Simulation summary

SrLa<sub>2</sub>P (R-3m) by r²SCAN+rVV10 -> interband part of Im ε(ω) at a photon energy of 3 eV 5.4, interband part of Im ε(ω) at a photon energy of 5 eV 4.1
LaRh<sub>2</sub>B<sub>2</sub>N (I4/mmm) by r2SCAN -> interband part of Im ε(ω) at a photon energy of 3 eV 19, interband part of Im ε(ω) at a photon energy of 5 eV 5.8
Ni<sub>6</sub>Au<sub>2</sub>NS (R-3m) by r2SCAN -> interband part of Im ε(ω) at a photon energy of 0.5 eV 63, interband part of Im ε(ω) at a photon energy of 0.75 eV 49, interband part of Im ε(ω) at a photon energy of 1 eV 24, interband part of Im ε(ω) at a photon energy of 1.25 eV 21, interband part of Im ε(ω) at a photon energy of 1.5 eV 19, interband part of Im ε(ω) at a photon energy of 2 eV 12
Ti<sub>3</sub>NiIr<sub>2</sub>In<sub>2</sub>Ga (Amm2) by r2SCAN -> interband part of Im ε(ω) at a photon energy of 0.5 eV 6.8, interband part of Im ε(ω) at a photon energy of 0.75 eV 16, interband part of Im ε(ω) at a photon energy of 1 eV 38, interband part of Im ε(ω) at a photon energy of 1.25 eV 43, interband part of Im ε(ω) at a photon energy of 1.5 eV 40, interband part of Im ε(ω) at a photon energy of 2 eV 27
WNiRh<sub>2</sub> (Pmmn) by r2SCAN -> interband part of Im ε(ω) at a photon energy of 3 eV 36, interband part of Im ε(ω) at a photon energy of 5 eV 9.5
Pd<sub>4</sub>Cu<sub>5</sub>Ag (P4/mmm) by r2SCAN -> interband part of Im ε(ω) at a photon energy of 0.5 eV 18, interband part of Im ε(ω) at a photon energy of 0.75 eV 24, interband part of Im ε(ω) at a photon energy of 1 eV 37, interband part of Im ε(ω) at a photon energy of 1.25 eV 33, interband part of Im ε(ω) at a photon energy of 1.5 eV 25, interband part of Im ε(ω) at a photon energy of 2 eV 17
TaMoB<sub>2</sub> (Amm2) by r2SCAN -> interband part of Im ε(ω) at a photon energy of 3 eV 15, interband part of Im ε(ω) at a photon energy of 5 eV 16
AlTa<sub>4</sub>Se<sub>8</sub> (F-43m) by r2SCAN -> interband part of Im ε(ω) at a photon energy of 3 eV 5.4, interband part of Im ε(ω) at a photon energy of 5 eV 8.8
Ca<sub>4</sub>Ag<sub>3</sub>Al (Pmm2) by r2SCAN -> interband part of Im ε(ω) at a photon energy of 3 eV 3.3, interband part of Im ε(ω) at a photon energy of 5 eV 3.2
La<sub>2</sub>RhSi<sub>3</sub> (P6/mmm) by r2SCAN -> interband part of Im ε(ω) at a photon energy of 3 eV 13, interband part of Im ε(ω) at a photon energy of 5 eV 10
SrNiCuSi2 (I-4m2) by r2SCAN -> interband part of Im ε(ω) at a photon energy of 3 eV 12, interband part of Im ε(ω) at a photon energy of 5 eV 7.5
orthorhombic Ca<sub>7</sub>Li<sub>2</sub>N<sub>2</sub>Tl (Cmmm, no. 65) by r2SCAN -> interband part of Im ε(ω) at a photon energy of 3 eV 4.4, interband part of Im ε(ω) at a photon energy of 5 eV 3.4